compound & case & functional & remark & result \\
\hline
Ru(0001), with a quarter layer of O in hcp hollows (2×2) & C atom (bonded to 3 H and C) of intact adsorbed EtCOOH, coverage 0.99 per nm² & r2SCAN+rVV10 & - & bond length C-H 1.09 Å; bond length C-C 1.52 Å; height above the adsorbate-free surface's top heavy atom 3.0 Å \\
amorphous SiO$_{2}$ surface at a coverage of 4.1 OH per nm² & C atom (in C3H7Cl2Si; bonded to 2 H, C and Si) of the adsorbed product of the step O-H* + Si(nPr)Cl3 → O-Si(nPr)Cl2* + HCl, coverage 0.69 per nm² & r2SCAN+rVV10 & one small patch, and a learned potential made the glass; the surface is metastable, as it has a lower form; the product may have lower forms & bond length C-H 1.10 Å; bond length C-C 1.54 Å; bond length C-Si 1.84 Å; height above the adsorbate-free surface's top heavy atom 1.0 Å \\
clean α-Al$_{2}$O$_{3}$(0001) slab & C atom (bonded to 2 H, C and Ga; one of 2 alike) of intact adsorbed GaEt3, coverage 0.73 per nm² & r2SCAN+rVV10 & at best metastable, as a reacted form is lower & bond length C-H 1.09 Å; bond length C-C 1.54 Å; bond length C-Ga 1.99 Å; height above the adsorbate-free surface's top heavy atom 2.7 Å \\
β-Si3N4(0001) with 6.0 F and 6.0 NH per nm² & C atom (in CH3; bonded to 3 H, and to Si of the surface) of reacted AlMe2(OiPr) (split into C4H10AlFO (with F from the slab, on F) and CH3 (on Si)), coverage 0.67 per nm² & r2SCAN+rVV10 & other products may be lower & bond length C-H 1.09 Å; bond length C-Si (to the surface) 1.85 Å; height above the adsorbate-free surface's top heavy atom 0.4 Å \\
hydroxylated (0001) slab of wurtzite ZnO (bridging OH: 5.6 nm⁻²) & C atom (in C2H5S; bonded to 2 H, C and S) of reacted EtSH (split into C2H5S (on Zn) and H (on O)), coverage 0.92 per nm² & r2SCAN+rVV10 & the slab has an unscreened polarization field; other products may be lower & bond length C-H 1.09 Å; bond length C-C 1.52 Å; bond length C-S 1.83 Å; height above the adsorbate-free surface's top heavy atom 2.2 Å \\
clean Rh(111) surface & C atom (in C6H14NSi; bonded to 3 H and C; one of 4 alike) of reacted SiH3(NiPr2) (split into C6H14NSi (on Rh) and 3 × H (on Rh)), coverage 1.01 per nm² & r2SCAN+rVV10 & other products may be lower & bond length C-H 1.09 Å; bond length C-C 1.53 Å; height above the adsorbate-free surface's top heavy atom 4.2 Å \\
gaseous fluorotrimethylsilane (SiMe3F) & C atom (bonded to 3 H and Si; one of 3 alike), isolated molecule & r2SCAN+rVV10 & - & bond length C-H 1.09 Å; bond length C-Si 1.86 Å \\
clean Cu(111) surface & C atom (bonded to 3 H and Sb; one of 3 alike) of intact adsorbed SbMe3, coverage 1.14 per nm² & r2SCAN+rVV10 & - & bond length C-H 1.09 Å; bond length C-Sb 2.15 Å; height above the adsorbate-free surface's top heavy atom 3.4 Å \\
bare Si(100) slab with p(2×2) dimer buckling & C atom (bonded to 3 H and O) of intact adsorbed MeOH, coverage 0.85 per nm² & r2SCAN+rVV10 & - & bond length C-H 1.09 Å; bond length C-O 1.47 Å; height above the adsorbate-free surface's top heavy atom 1.5 Å \\
clean surface of InGaZnO$_{4}$ in the amorphous phase & C atom (in C4H10Al; bonded to 2 H, C and Al; C-C 1.53 Å, C-Al 1.97 Å) of reacted AlEt3 (split into C4H10Al (on O) and C2H5 (on Ga)), coverage 0.86 per nm² & r2SCAN+rVV10 & one small patch, and a learned potential made the glass; other products may be lower & bond length C-H 1.10 Å; height above the adsorbate-free surface's top heavy atom 1.1 Å \\
hydroxylated monoclinic HfO$_{2}$ ($\bar{1}$11) facet with 2.3 terminal OH and 2.3 μ-OH groups per nm² & C atom (in C8H13HfO; bonded to 3 H and O) of the adsorbed product of the step O-H* + Hf(MeCp)2Me(OMe) → O-Hf(MeCp)Me(OMe)* + MeCpH, coverage 0.76 per nm² & r2SCAN+rVV10 & the product may have lower forms & bond length C-H 1.09 Å; bond length C-O 1.43 Å; height above the adsorbate-free surface's top heavy atom 1.3 Å \\
clean (100) surface of TiN & C atom (in C5H9O2; bonded to 3 H and C; one of 3 alike) of reacted tBuCOOH (split into C5H9O2 (on Ti) and H (on Ti)), coverage 0.86 per nm² & r2SCAN+rVV10 & other products may be lower & bond length C-H 1.09 Å; bond length C-C 1.54 Å; height above the adsorbate-free surface's top heavy atom 4.3 Å \\